## clean 2×1-reconstructed Si(001) surface, band of the antisymmetric deformation of SiH3 bonded to Sn (2 modes per cell) at the reacting site after the step SiH4(g) → SiH3* + H* (at the two atoms of one dimer (bare Si and bare Sn)), computational cell 2.4 nm² in area
r2SCAN+rVV10 results
remark: not checked against measurements; this method's intensities are noisy on Si and Ge, and weak ones by twofold or more; the product may have lower forms
IR intensity per cell with the field normal to the surface: 5.5 km/mol

## α-cristobalite SiO2(101) surface with 4.9 single silanol groups per nm², band of the Si-O stretch of OH bonded to Hf and Si (mixed with the motion of the slab's own bonds; one mode per cell) at the reacting site after the step Hf-O-H* + SiCl4 → Hf-O-SiCl3* + HCl (earlier: HfCl4 binds at O-H and loses Cl as HCl, then H2O replaces the grafted group's Cl with OH, releasing HCl (three times)), computational cell 1.6 nm² in area
r2SCAN+rVV10 results
remark: not checked against measurements; the product may have lower forms
IR intensity per cell with the field normal to the surface: 52 km/mol